Relaxed structures from a DFT study of these cases:
- perovskite BaTiO3 with 4 Sr for Ba and 4 Zr for Ti in 8 formula units; one quasi-random cell, stress-free
- perovskite SrZrO3; stress-free

They can include metastable forms, forms that only their symmetry keeps from distorting, and reference structures, such as a clean host or a free molecule. Many lattices were held, and may come from another functional. Learned potentials proposed many of the starting structures, and made any amorphous part.

A crystal, started in the perovskite structure (4 Ba, 24 O, 4 Sr, 4 Ti and 4 Zr atoms), loosely relaxed in PBEsol with the lattice free:
40
Lattice="8.1074 0.011 -0.0055 0.011 8.1108 -0.0052 -0.0055 -0.0052 8.0641" pbc="T T T"
Ba 0.05 0.095 0.012
Sr 3.987 0.058 0.003
O 6.019 1.836 0.046
Ba 0.031 4.046 0.007
Sr 4.01 4.009 0.01
O 4.076 6.2 1.621
O 6.005 3.998 1.758
O 2.048 0.102 1.95
O 4.111 1.998 2.047
O 0.13 2.137 1.963
Ti 5.944 2.056 1.998
O 2.22 4.01 1.997
Zr 2.074 6.087 1.998
Zr 6.086 6.084 2.006
Ti 1.969 2.068 2.091
O 6.168 0.098 2.21
O 0.036 5.953 2.285
O 6.165 2.325 3.947
Ba 4.02 0.03 4.048
Ba 0.084 0.062 4.039
O 2.026 2.102 3.967
Sr 3.991 3.944 4.039
Sr 0.097 3.994 4.026
O 5.743 5.813 4.017
O 2.304 6.096 4.07
O 6.145 0.037 5.817
O 0.08 5.98 5.765
O 4 2.044 5.934
Zr 6.09 2.075 6.026
O 0.095 2.192 6.035
O 2.168 4.116 5.995
Ti 2.079 5.951 6.044
Zr 6.087 6.091 6.035
O 1.992 0.132 6.055
Ti 2.07 1.971 6.135
O 5.922 4.079 6.339
O 3.978 6.242 6.311
O 2.163 2.1 8.002
O 1.805 6.082 7.97
O 6.377 6.316 8.05

A crystal, started in the perovskite structure (4 Ba, 24 O, 4 Sr, 4 Ti and 4 Zr atoms), relaxed in PBEsol with the lattice free:
40
Lattice="8.1103 0.0036 -0.006 0.0036 8.1197 -0.0005 -0.0061 -0.0005 8.0572" pbc="T T T"
Ba 0.033 0.109 0.001
O 6.075 2.276 0.036
Sr 3.915 4.041 0.01
Ba 0.005 4.052 0.022
O 5.94 0.058 1.731
O 0.011 6.147 1.794
O 1.997 3.99 1.922
O 2.18 0.079 1.989
O 0.105 1.972 2.018
Ti 5.932 2.119 2.017
O 4.09 2.175 1.955
Zr 2.05 6.111 2.002
Zr 6.057 6.125 1.991
Ti 1.939 2.086 2.099
O 6.232 3.967 2.276
O 4.054 5.877 2.286
O 6.056 1.784 3.93
Ba 4.019 0.047 4.027
Ba 0.059 0.064 4.024
O 2.078 2.112 3.974
O 6.303 6.34 4.014
Sr 3.945 4.043 4.055
Sr 0.019 4.079 4.053
O 1.82 5.984 4.076
O 6.142 4.049 5.653
O 3.967 5.959 5.794
O 0.071 1.991 5.975
O 3.978 2.097 6.032
Zr 6.059 2.059 6.019
Zr 6.041 6.079 6.038
Ti 2.031 6.207 6.041
O 2.093 8.062 5.999
Ti 2.021 2.179 6.104
O 1.989 3.998 6.059
O 0.068 6.1 6.223
O 5.946 0.003 6.306
Sr 3.957 0.198 8.047
O 2.062 2.001 7.985
O 5.819 5.7 8.043
O 2.286 6.101 7.978

A crystal, started in the perovskite structure (4 Ba, 24 O, 4 Sr, 4 Ti and 4 Zr atoms), relaxed in r2SCAN+rVV10 with the lattice free:
40
Lattice="8.1345 0.0038 -0.0062 0.0038 8.1371 -0.0007 -0.0062 -0.0007 8.086" pbc="T T T"
Ba 0.036 0.1 0.001
O 6.08 2.271 0.038
Ba 0.01 4.058 0.016
Sr 3.939 4.052 0.004
O 5.971 0.067 1.761
O 0.011 6.151 1.833
O 2.015 3.996 1.944
O 2.175 0.08 1.988
O 0.11 1.993 2.024
Ti 5.944 2.116 2.021
O 4.103 2.171 1.968
Zr 2.054 6.118 2.01
Zr 6.076 6.13 2.001
Ti 1.947 2.088 2.106
O 6.229 3.979 2.266
O 4.064 5.908 2.262
O 6.077 1.822 3.945
Ba 4.029 0.046 4.04
Ba 0.051 0.058 4.037
O 2.078 2.111 3.984
O 6.29 6.336 4.029
Sr 3.963 4.05 4.061
Sr 0.021 4.073 4.06
O 1.852 6.002 4.093
O 6.161 4.06 5.704
O 3.977 5.966 5.844
O 0.073 1.999 6.002
O 3.989 2.108 6.048
Zr 6.076 2.064 6.041
O 2.104 8.074 6.031
Ti 2.031 2.183 6.126
O 1.995 4.002 6.069
Zr 6.062 6.092 6.057
Ti 2.04 6.215 6.06
O 0.07 6.115 6.22
O 5.965 0.006 6.308
O 2.076 2.016 8.01
O 2.264 6.104 8.007
Sr 3.974 0.178 8.075
O 5.847 5.755 8.072

A crystal, started in the perovskite structure (4 Ba, 24 O, 4 Sr, 4 Ti and 4 Zr atoms), relaxed in LDA with the lattice free:
40
Lattice="8.0417 0.0076 -0.0046 0.0076 8.041 -0.003 -0.0046 -0.003 7.9804" pbc="T T T"
O 6.023 2.281 0.04
Ba 0.011 4.01 0.017
Sr 3.876 3.986 0.003
O 5.887 0.069 1.697
O 0.014 6.091 1.763
O 4.048 2.158 1.939
O 1.984 3.954 1.899
O 2.162 0.085 1.974
O 0.095 1.959 2.003
Ti 5.892 2.091 1.995
Zr 2.038 6.05 1.98
Zr 6.008 6.059 1.971
Ti 1.933 2.063 2.063
O 6.182 3.935 2.278
O 4.022 5.823 2.295
O 6.004 1.752 3.893
O 2.062 2.101 3.946
Ba 3.988 0.043 3.99
Ba 0.07 0.064 3.982
Sr 0.035 4.022 4.003
Sr 3.925 3.989 4.008
O 1.79 5.921 4.041
O 6.262 6.314 3.976
O 6.097 4.013 5.563
O 3.934 5.895 5.721
O 0.073 1.972 5.918
O 2.085 7.996 5.94
Zr 6.012 2.04 5.962
Ti 2.008 2.149 6.031
O 3.945 2.089 5.984
O 1.971 3.97 6.009
Zr 5.997 6.019 5.98
Ti 2.022 6.133 5.977
O 0.07 6.045 6.178
O 5.88 0.006 6.273
O 2.043 1.98 7.922
O 2.291 6.049 7.901
Ba 0.032 0.106 7.979
Sr 3.918 0.192 7.965
O 5.753 5.618 7.966
